Calculated properties

Calculations on neutral antisite Ga on the B sublattice (GaB) in lanthanum nickel gallium boride LaNi₃GaB (P3̄1m) (36-atom host supercell, chemical potentials taken from the elemental phases) with r²SCAN yield a ΔE_f of 1.15 eV.
Calculations on a neutral Al-on-Co antisite in ScCo4Al8 (I4/mmm) (26-atom cell) with r²SCAN yield a DOS near E_F (about ±0.4 eV) of 0.511 states/eV per atom.
With r²SCAN, we obtain for Sb on the S site (SbS) (site 1 of 4) in MoS₂Se₂Sn (P1) (substituted fraction x = 1/12) a DOS near E_F (about ±0.4 eV) of 0.304 states/eV per atom.
With HSE, we obtain for Cs2UO4 (I4/mmm) a formation energy per atom of -2.75 eV/atom. Measurements on it find a formation enthalpy of -461 kcal/mol (298 K).
With PET-MAD-S 1.6 (machine-learned potential), we obtain for BGaIn₃NP₄ (Cm) a compression modulus of 85 GPa.
Calculations on a neutral S vacancy in W2SSe3 (Pmm2) (24-atom cell) with r2SCAN+D3(BJ) yield a mean radial displacement of the defect's first coordination shell (positive outward) of -0.044 angstrom and a maximum atomic displacement in the host lattice of 0.070 angstrom.
Calculations on the (0 1 0) face of indium aluminum nitride InAl₂N₃ (Cc) (4.9 Å thick layer) with LDA (remark: doubtful: it includes the strain energy of another functional's geometry) yield a specific surface energy of 2.20 J m⁻².
Calculations on neutral antisite Fe on the Sn sublattice (FeSn) in Hf₂Fe₃Sn intermetallic (P6₃/mmc) (36-atom host supercell, chemical potentials taken from the elemental phases) with r2SCAN+rVV10 yield a ΔE_f of 0.19 eV.
Calculations on the rubidium lithium bromide RbLiBr₂ (Immm) with r2SCAN+D3(BJ) (remark: doubtful) yield a direction-averaged hole mass m_h (harmonic mean) of 1.152 m_0.
Calculations on Cd on the In site (CdIn) (next to 4 As) in As₃In₅S₃ (Pm) (substituted fraction x = 1/15) with TPSSh yield a calculated HOMO-LUMO gap of 0.000 eV.
Calculations on the copper nickel oxide CuNi₃O₄ (Fmmm) with r²SCAN yield a calculated band gap E_g of 0.00 eV.
Calculations on the (0 1 0) face of vanadium gallium oxide VGaO₃ (Cmcm) (12.1 Å thick layer) with LDA+U (remark: not the ground state) yield an electron affinity of 3.54 eV.
Calculations on barium chromate(VI) (BaCrO₄) (Cmcm) with GGA-PBEsol yield a CBM effective mass of 1.48 m_0.
Calculations on Al₄PSb₃ (R3m) with GGA-PBEsol yield a calculated widest gap in the density of states around E_F of 0.288 eV and a calculated HOMO-LUMO gap of 0.288 eV.
With HSE, we obtain for the (110) surface of ZrRuRhGa (F-43m) (6.6 Å film) a DOS near E_F (about ±0.2 eV) of 0.418 states/eV per atom.
Calculations on Br on the S site (BrS) in MgSTe₃Zn₃ (Amm2) (substituted fraction x = 1/4) with GGA-PBEsol yield a ΔE_sub of 0.61 eV.
Calculations on In substituting for Cd in CdZn3S2Se2 (Cm) (1 in 4) with PET-OMat-S+D3(BJ) (machine-learned potential) yield a ΔE_sub of 0.67 eV.
With r²SCAN, we obtain for the (1 1 0) face of MoRh₂Zn intermetallic (P4/mmm) (5.9 Å thick layer) a mean nearest-neighbor separation of 2.625 angstrom, a slab thickness between the outermost nuclei of 4.329 angstrom and a minimum atomic pair distance r_min of 2.586 angstrom.
Calculations on the (112̄0) WC-type ruthenium monoboride surface (9.9 Å thick layer) with SevenNet-0 (machine-learned potential) yield a specific surface energy of 2.40 J m⁻².
Calculations on Ca₃Zn intermetallic (Cmcm) with GGA-PBEsol yield an a-axis lattice constant of 3.920 angstrom, a lattice constant b of 13.44 angstrom and a cell length c of 9.917 angstrom.
Calculations on Ge on the Bi site (GeBi) in La₃Sn₄Bi intermetallic (I4/mcm) (substituted fraction x = 1/4) with r²SCAN yield a DOS near E_F (about ±0.4 eV) of 0.518 states/eV per atom.
Calculations on Br on the S site (BrS) (site 4 of 6) in P₂S₆SbTl (P2₁) (substituted fraction x = 1/24) with GGA-PBEsol yield a ΔE_sub of 0.78 eV.
With GAM, we obtain for Al substituting for Mg in Mg2Sc2Ir4B (I4/mmm) (1 in 8) (remark: doubtful: it includes the strain energy of another functional's geometry) a ΔE_sub of -0.80 eV.
Calculations on UNiGa₅ intermetallic (P4/mmm) with GGA-PBEsol (remark: not the ground state) yield a DOS near E_F (about ±0.4 eV) of 0.970 states/eV per atom, a spin polarisation of the electronic states near the Fermi level of 36.13 % and a maximum local spin moment of 1.021 μ_B.
Calculations on the (112̄0) face of sodium silver gold telluride Na₂AgAuTe₂ (P6̄m2) (4.7 Å thick layer) with GGA-PBEsol yield an E_vac − E_VBM of 4.29 eV.
With GGA-PBEsol, we obtain for As substituting for Se (next to 2 Ac, 3 Rb and 1 Y) in Rb2AcYSe4 (P2/m) (1 in 16) a calculated widest gap in the density of states around E_F of 1.436 eV and a calculated HOMO-LUMO gap of 0.060 eV.
Calculations on the (1 1 0) face of Ca₃Y intermetallic (P4/nmm) (8.0 Å thick layer) with HSE yield a DOS near E_F (about ±0.2 eV) of 0.883 states/eV per atom.
With PET-MAD-S 1.6 (machine-learned potential), we obtain for Al₂Ga₃P₄Sb (Cm) a Voigt–Reuss–Hill shear modulus of 43.43 GPa, an isotropic Young's modulus in the Voigt–Reuss–Hill (VRH) scheme of 108.4 GPa, a ν_VRH of 0.248, a calculated Vickers hardness (empirical relation) of 6.557 GPa, a longitudinal wave speed c_L in a polycrystal of 5.794 km/s and a polycrystalline transverse sound velocity of 3.352 km/s.
With r²SCAN, we obtain for the (1 1 0) face of V₃W intermetallic (Fm3̄m) (8.5 Å thick layer) a DOS near E_F (about ±0.2 eV) of 1.196 states/eV per atom.
Calculations on Hg on the Al site (HgAl) (6-fold site) in Ba₃Mg₂Al₇ intermetallic (R3̄m) (substituted fraction x = 1/28) with optB86b-vdW (remark: doubtful: it includes the strain energy of another functional's geometry) yield a ΔE_sub of -0.15 eV.
With HISS, we obtain for RhPd₄Pt₄ intermetallic (Cm) a DOS near E_F (about ±0.4 eV) of 1.004 states/eV per atom.
Calculations on Pt12SiGe3 (P-42m) with HSE yield an atomic volume of 15.0 A^3/atom.